Computed values

gaseous benzotriazole⁻, doublet, anion of: benzotriazole / ωB97X-D3(BJ) (remark: more diffuse functions might bind the anion more; the ion is at best metastable) / maximum Hirshfeld charge on a single N atom with no attached H -0.22 e / minimum Hirshfeld spin population of an individual CH moiety 0 / max Hirshfeld ρ_spin on one CH group 0.23 / lowest Hirshfeld spin population on one C atom that bears no H -0.02 / highest Hirshfeld spin population on one C atom that bears no H 0.01 / Hirshfeld spin population on the NH group 0.06